First-principles data

PBE+D3(BJ) gives a 2D sheet of MoSeTe (two stacked monolayers, same orientation, selenium over hollow sites) a lattice parameter along the a axis of 3.393 Å, an average distance from each atom to its closest neighbor of 2.599 Å, a height difference Δz between the highest and lowest atoms of 10.13 Å and a spacing d between monolayer centers in the bilayer of 6.637 Å.

PBEsol predicts that CdZnSeTe in #156 has a lattice parameter along the a axis of 4.282 Å, a lattice parameter c of 7.025 Å, a mass per unit volume of 5.723 g/cc, an average distance from each atom to its closest neighbor of 2.536 Å and a mean nearest-neighbour (NN) distance of tellurium for a coordination number of 4 of 2.667 Å.

PBE+D3(BJ) predicts that PtPdTe₄ (platinum palladium telluride) in #10 has a lattice parameter along the a axis of 5.081 Å, a lattice parameter b of 4.050 Å, a lattice parameter c of 7.017 Å, a mass per unit volume of 9.337 g/cc, an average distance from each atom to its closest neighbor of 2.700 Å and a β (conventional cell) of 90.24 degrees.

PBE gives LiAlS₂ (lithium aluminum sulfide) in #156 a lattice parameter along the a axis of 3.792 Å, a lattice parameter c of 6.482 Å, a mass per unit volume of 2.017 g/cc, an average distance from each atom to its closest neighbor of 2.243 Å and a mean nearest-neighbour (NN) distance of lithium for a coordination number of 3 of 2.301 Å.

PBE+D3(BJ) predicts that a 2D sheet of PtO₂ (platinum oxide) (2L, θ = 180°, O aligned over a deeper O atom) has a lattice parameter along the a axis of 3.141 Å, an average distance from each atom to its closest neighbor of 2.046 Å, a height difference Δz between the highest and lowest atoms of 6.186 Å and a spacing d between monolayer centers in the bilayer of 4.289 Å.

PBE+D3(BJ) gives a 2D sheet of MgCl₂ (magnesium chloride) a lattice parameter along the a axis of 3.625 Å, an average distance from each atom to its closest neighbor of 2.508 Å and a height difference Δz between the highest and lowest atoms of 2.765 Å.

PBEsol predicts that LiCdB₂ (lithium cadmium boride) in #187 (superlattice, 3/3 stacking) (remark: doubtful) has a lattice parameter along the a axis of 4.143 Å and a mean nearest-neighbour (NN) distance of lithium for a coordination number of 3 of 2.404 Å.

PBE predicts that CdNiS2 in P3m1 has a lattice parameter along the a axis of 3.874 Å, a lattice parameter c of 6.405 Å, a mass per unit volume of 4.692 g/cc, an average distance from each atom to its closest neighbor of 2.322 Å and a mean nearest-neighbour (NN) distance of nickel for a coordination number of 4 of 2.279 Å.

PBE+D3(BJ) gives a 2D sheet of SnS₂ (tin sulfide) (two monolayers stacked with a 180° twist, sulfur above sulfur) a lattice parameter along the a axis of 3.659 Å, an average distance from each atom to its closest neighbor of 2.582 Å, a height difference Δz between the highest and lowest atoms of 9.581 Å and a spacing d between monolayer centers in the bilayer of 6.611 Å.

PBE+D3(BJ) gives a 2D sheet of NbSSe (two stacked monolayers, same orientation, selenium over hollow sites) a lattice parameter along the a axis of 3.364 Å, an average distance from each atom to its closest neighbor of 2.507 Å, a height difference Δz between the highest and lowest atoms of 9.311 Å and a spacing d between monolayer centers in the bilayer of 6.065 Å.

PBEsol predicts that PdPtTe₂ (palladium platinum telluride) in #11 has a lattice parameter along the a axis of 6.886 Å, a lattice parameter b of 3.970 Å, a lattice parameter c of 6.902 Å, a mass per unit volume of 10.39 g/cc, an average distance from each atom to its closest neighbor of 2.596 Å and a β (conventional cell) of 109.5 degrees.

PBE predicts that WO₃ (tungsten oxide) in #129 has a lattice parameter along the a axis of 5.343 Å, a lattice parameter c of 4.015 Å, a mass per unit volume of 6.718 g/cc, an average distance from each atom to its closest neighbor of 1.830 Å and a mean nearest-neighbour (NN) distance of tungsten for a coordination number of 5 of 1.878 Å. As measured, it has a = 5.25, c = 3.915 Å (tetragonal, above 700 °C). As measured, WO3 (P21/c) has a density of 7.16 g/cm³.

PBE+D3(BJ) gives a 2D sheet of InSbTe₃ a lattice parameter along the a axis of 4.250 Å, an average distance from each atom to its closest neighbor of 2.975 Å and a height difference Δz between the highest and lowest atoms of 7.133 Å.

rev-vdW-DF2 gives a 2D sheet of GeSb₂Se₄ (bilayer, 0° twist, Se over deeper-lying Se) a lattice parameter along the a axis of 4.004 Å, an average distance from each atom to its closest neighbor of 2.788 Å, a height difference Δz between the highest and lowest atoms of 23.58 Å and a spacing d between monolayer centers in the bilayer of 13.11 Å.

PBE predicts that Ni₂GeSi in #31 has a lattice parameter along the a axis of 3.399 Å, a lattice parameter b of 5.326 Å, a lattice parameter c of 5.735 Å, a mass per unit volume of 6.976 g/cc, an average distance from each atom to its closest neighbor of 2.322 Å and a mean nearest-neighbour (NN) distance of nickel for a coordination number of 10 of 2.542 Å.

PBE+D3(BJ) gives a sheet of InSbSeTe2 (two layers, turned 180°, Te over Se) a lattice parameter along the a axis of 4.176 Å, an average distance from each atom to its closest neighbor of 2.931 Å, a height difference Δz between the highest and lowest atoms of 16.60 Å and a spacing d between monolayer centers in the bilayer of 9.796 Å.